We ran PET-OMat-S+D3(BJ) (machine-learned potential) on As$_{2}$SSe$_{2}$ in #12 and found that its frequency of the highest optical mode at Γ in the computed cell is 259.8 cm⁻¹.

We ran r²SCAN on CsRbCdZn$_{2}$O$_{4}$ in #8 and found that its frequency of the highest optical mode at Γ in the computed cell is 484.1 cm⁻¹.

When Hg$_{3}$STe$_{2}$ in #36 is calculated with optPBE-vdW, the frequency of the highest optical mode at Γ in the computed cell is 229.4 cm⁻¹.

We ran PET-MAD-S 1.6 (machine-learned potential) on WSO$_{2}$ in #65 and found that its frequency of the highest optical mode at Γ in the computed cell is 911.5 cm⁻¹.